First-principles data

NiCu5 (space group P-3m1), (11-20) surface, 6.3 Å film by DFT-HSE06 (remark: doubtful: it includes the strain energy of another functional's geometry) -> surface energy γ 1.5 J/m²
Ta2W3 (space group R-3m, rhombohedral), (10-11) surface, 15.0 Å film by SG4 (remark: doubtful: it includes the strain energy of another functional's geometry) -> surface energy γ 3.9 J/m²
FePtPdNi (space group R3m, rhombohedral), (11-20) surface, 6.7 Å film by EAM (force field) -> surface energy γ 2.2 J/m²
Hf3Zn2 (space group P4/mmm, tetragonal), (101) surface, 9.5 Å film by DFT-HSE06 (remark: doubtful: it includes the strain energy of another functional's geometry) -> surface energy γ 2.0 J/m²
K2BaCd2Te4 (space group C2/m), (010) surface, 6.9 Å film by DFT-PBEsol -> surface energy γ 0.4 J/m²
La2AsTe (space group R-3m), (11-20) surface, 11.0 Å film by DFT-r2SCAN -> surface energy γ 1.0 J/m²
Mg3Y3Au2Cu (space group P-62m, hexagonal), (10-10) surface, 6.5 Å film by PET-OMAD-S (machine-learned potential) -> surface energy γ 1.2 J/m²
KCaBrI2 (space group P2_1/m, monoclinic), (010) surface, 4.6 Å film by DFT-r2SCAN -> surface energy γ 0.2 J/m²
TlInF3 (space group I4/mmm), (100) surface, 8.6 Å film by DFT-HSE06 -> surface energy γ 0.2 J/m²
KPbP (space group P63mc), (11-20) surface, 8.3 Å film by SCAN+rVV10 (remark: doubtful: it includes the strain energy of another functional's geometry) -> surface energy γ 0.5 J/m²
Sc4TiIr5 (space group P4/mmm), (110) surface, 8.7 Å film by DFT-PBEsol -> surface energy γ 2.1 J/m²
Hf2InC (space group R3m, rhombohedral), (11-20) surface, 6.6 Å film by r²SCAN+SOC (remark: doubtful: it includes the strain energy of another functional's geometry) -> surface energy γ 2.2 J/m²